compound & space group & functional & remark & ΔH_mix relative to Y2Al3 (Cmcm) and Y2Zn3 (Cmcm) [meV per atom] \\
\hline
Y4Al3Zn3 & No. 38 & r2SCAN+SOC & doubtful: it includes the strain energy of another functional's geometry & -15.38 \\